DFT results

Compound; Symmetry; Case; Method; Ionization potential [eV]
(110)-oriented cubic SrCaOsH6 surface; F-43m; film thickness 5.2 Å; PW91; 3.87